{"compound": "tungsten silicide", "space_group": "I4/mmm", "system": "freestanding 1.19-nm-thick (101)-oriented thin film, atomic layers: 12, termination: Si on W (both surfaces), as-cut outer layer spacing: 0.99 Å", "method": "RPBE on rescaled r²SCAN geometries", "remark": "this method missed its lab check on elements' work functions", "Φ [eV]": 4.94}
{"compound": "chlorine adatom layer on the aluminum-terminated RuAl(100) surface", "system": "supercell area of 1.07 nm²", "method": "rev-vdW-DF2", "surface work function at 11.2 adsorbates/nm² [eV]": 6.34, "average Bader charge per adsorbate at a coverage of 11.2 nm⁻² [e]": -0.76}